We ran r²SCAN on tetragonal Sc₂Mg₃Zr (No. 123) and found that its L* is 83, its a* coordinate in CIELAB color space is -5, its colour coordinate b* is 3 and its C* (CIELAB color) is 6. When tetragonal CaNiRuGa₂ (No. 119) is calculated with r²SCAN, the L* is 78, the a* coordinate in CIELAB color space is 0.00, the colour coordinate b* is 5 and the C* (CIELAB color) is 5.